## CaPtSi(010) [Pnma], 4.3 Å film
HSE06 results
remark: doubtful: it includes the strain energy of another functional's geometry
surface energy: 0.9 J/m2

## Ca5Ag [C2/m], (100) surface, 12.1 Å film
vdW-DF2 results
remark: doubtful: it includes the strain energy of another functional's geometry
surface energy: 0.6 J/m2

## ScTe(112̄0) [P6₃/mmc], 4.1 Å film
r2SCAN results
surface energy: 0.5 J/m2

## Sr₃AsBi(100) [Pmmn], 9.6 Å film
r²SCAN+SOC results
remark: doubtful: it includes the strain energy of another functional's geometry
surface energy: 0.7 J/m2

## Ru₅Co₃(112̄0) [P3m1], 5.3 Å film
PET-OMat-S (machine-learned potential) results
surface energy: 2.9 J/m2

## CoNi₅(110) [P4/mmm], 6.9 Å film
EAM (force field) results
surface energy: 2.3 J/m2

## Fe₂NiAs(100) [I4/mmm], 3.5 Å film
r²SCAN+SOC results
surface energy: 1.5 J/m2

## YPd₂Si₂(100) [I4/mmm], 6.1 Å film
r2SCAN results
surface energy: 1.7 J/m2

## LiCu₂Si(110) [Fm3̄m], 4.0 Å film
r2SCAN results
surface energy: 0.9 J/m2

## Al₂O₃(100) [Cmc2₁], 14.6 Å film
optB88-vdW results
remark: doubtful: it includes the strain energy of another functional's geometry
surface energy: 2.3 J/m2
measured: Al2O3 (phase not stated): mean surface energy = 0.905 J/m² (face)

## SrPd₂P₄(100) [I4/mmm], 3.4 Å film
PBEsol results
surface energy: 0.9 J/m2

## Hf2Sb [I4/mmm], (001) surface, 18.9 Å film
r2SCAN results
surface energy: 2.5 J/m2

## hexagonal HfB₂(112̄0), 7.8 Å film
PBEsol results
surface energy: 4.0 J/m2

## CuGe [P63/mmc], (10-10) surface, 13.1 Å film
PET-OMAD-S (machine-learned potential) results
surface energy: 1.0 J/m2

## Cd₄S₃Se(010) [C2/m], 7.7 Å film
BEEF-vdW results
remark: doubtful: it includes the strain energy of another functional's geometry
surface energy: 0.5 J/m2

## Fe₂Co₃Pt₅(110) [P4/mmm], 7.6 Å film
r2SCAN results
surface energy: 2.2 J/m2

## Sr2AgGa [P4/mmm], (110) surface, 8.1 Å film
PBEsol results
surface energy: 0.6 J/m2

## TiMo [Pmmn], (010) surface, 7.9 Å film
PET-OMat-S (machine-learned potential) results
surface energy: 2.3 J/m2

## YNi₄GaAl₂(112̄0) [R3̄m], 4.0 Å film
SevenNet-l3i5 (machine-learned potential) results
surface energy: 1.3 J/m2

## Rb₂AgTaS₄(010) [Fddd], 6.8 Å film
HSE06 results
surface energy: 0.2 J/m2

## GdPdSb(101̄0) [P6₃mc], 11.8 Å film
MACE-MPA-0 (machine-learned potential) results
surface energy: 1.1 J/m2

## BaRh₂Sn(101̄0) [P6₃/mmc], 11.8 Å film
PBEsol results
surface energy: 1.4 J/m2

## BaYIn₂(110) [P4/mmm], 8.3 Å film
r²SCAN+SOC results
surface energy: 0.6 J/m2

## Bi₃AsSe₃(010) [P2₁/m], 10.5 Å film
MACE-MPA-0+D3(BJ) (machine-learned potential) results
surface energy: 0.6 J/m2